Computed values

PBE gives Li3Co4O4F3 in No. 139 (under biaxial strain of +1% in the (001) plane) a strain along the (001) plane normal of -0.928 %.
PBEsol gives Cs2SnPbCl6 in No. 123 (under biaxial strain of -2% in the (001) plane) a strain along the (001) plane normal of 0.620 %.